formula  symmetry  system  method  average distance between the defect Be and its 3 neighbouring As atoms in a supercell of 64 lattice sites sampled at a single k-point [Å]  net μ_spin [μ_B]
CuAu-I ordered In0.5Ga0.5As  P-4m2, tetragonal  beryllium-vacancy pair (BeGa–VAs), In and Ga in alternate (001) planes (the real alloy is mostly random), charge 0, Cs symmetry  r2SCAN  2.236  0